DFT results

When a single Pt adatom on Pt(110)-(1×2), with missing rows is calculated with r2SCAN+rVV10 (remark: this method missed its lab check on barriers; the program warned about an electronic state; the slab's magnetism may be an artefact), the hopping diffusion barrier E_hop along the lowest-barrier direction is 1.157 eV and the activation energy for surface diffusion by hopping, second-lowest-barrier direction is 1.704 eV. When the indium–mercury neutral-atom pair in isolation (spin-polarized (unrestricted), lowest state found) is calculated with scalar-relativistic PBE0 (remark: unlike r2SCAN's), the twice the total spin projection (2S_z) at 0.6 Å is 3. When a C atom (bonded to 3 H and Si; one of 3 alike) of intact adsorbed SiMe3Cl on pristine Ir(111) (areal coverage of 0.98 per square nanometer) is calculated with PBEsol ΔSCF on r2SCAN+rVV10 geometries (remark: not checked against measurements; at best metastable, as a reacted form is lower), the C 1s XPS chemical shift vs. C bonded to 3 H and Si in TMCS vapor with the work function of the adsorbate-free surface added is -0.71 eV. We ran optB88-vdW//rev-vdW-DF2 on MoOCl₃ adsorbed on the Si-terminated (10-11) surface of hexagonal MoSi₂ (remark: the same calculation in rev-vdW-DF2 missed its lab check on binding energies; some starts fell apart, so it may be short-lived) and found that its Gibbs free energy change on adsorption (harmonic) at 200 °C and 10 Pa is -1.62 eV, its Gibbs free energy change on adsorption (harmonic) at 300 °C and 10 Pa is -1.31 eV and its Gibbs free energy change on adsorption (harmonic) at 400 °C and 10 Pa is -1.00 eV. We ran LAK + Landauer transport on the asymmetric 44.4° grain boundary (1 -11 5)/(-1 -1 1) (Σ21) in CsCl-type RhAl (remark: the same calculation in r2SCAN missed its lab check on pure metals' clean boundaries; may not be converged) and found that its area-specific resistance is 3.82 fΩ m², its R̄ (incident from (1 -11 5) grain) is 62.3 %, its R̄ (incident from (-1 -1 1) grain) is 60.3 % and its Landauer conductance per unit area is 0.1605 ×10¹⁵ S/m². We ran r2SCAN + Boltzmann transport with a constant mean free path on orthorhombic SbSnTi in Fddd, orthorhombic (r2SCAN-relaxed structure, a < b < c) (remark: this method missed its lab check; the mean Hall coefficient's sign depends on the scattering that is assumed; the bands' parts of the mean Hall coefficient nearly cancel, so unequal scattering could change even its sign) and found that its ordinary Hall coefficient R0 at 295 K in a weak field parallel to a (negative for electron-like carriers) is 5.24 ×10⁻¹⁰ m³/C, its ordinary Hall effect (OHE) coefficient in a weak b-axis magnetic field at 295 K (negative for electrons) is -1.68 ×10⁻¹⁰ m³/C, its low-field ordinary Hall coefficient RH at 295 K for B ∥ c is 2.47 ×10⁻¹⁰ m³/C and its orientationally averaged weak-field ordinary Hall coefficient at 295 K is 2.01 ×10⁻¹⁰ m³/C. We ran PBEsol on a single Ru adatom on a single pseudomorphic layer of Rh on Cu(111) (remark: not checked against measurements; functionals disagree on its spin; the added element's arrangement is assumed) and found that its hopping diffusion barrier E_hop along the lowest-barrier direction is 0.204 eV. We ran HSE06 on wurtzite-structure Al₀.₇₅Sc₀.₂₅N containing 4.17 at.% calcium and 4.17 at.% hafnium relative to total cations (0 GPa, Al₃₂Sc₁₂Hf₂Ca₂N₄₈ quasirandom supercell, single configuration) (remark: this method missed its lab check) and found that its calculated bandgap energy (counting any defect levels) is 4.28 eV.